| Formula | Space group | System | Theory | Result |
|---|---|---|---|---|
| LiNbO3-type ZnSnO3 | R3c | - | PET-MAD-S 1.6 (machine-learned potential) | average volume per atom 11.3 Å^3/atom |
| NaLuO2 | I41/amd, #141 | Li substitutional on Na (Li_Na), 1 of 8 replaced | PBE | a-axis length 4.506 Å; length of lattice vector c 10.06 Å; mean dopant–neighbour distance over the 4 closest atoms 2.192 Å; relative change in mean atomic volume -1.024 % |